Computed values

| Compound | Case | Method | Remark | Surface-normal component of the infrared intensity per cell [km/mol] |
|---|---|---|---|---|
| adsorbate-free Mo(110) | band of the in-plane vibration of H bonded to three Mo (mixed with the up-and-down vibration of H bonded to three Mo; the higher in wavenumber of 2 such; one mode per cell) at the reacting site before the step C5H5* + H* → CpH (earlier: CpH dissociates at a bond to H), cell area 1.1 nm² | r2SCAN+rVV10 | not checked against measurements | 0.2 |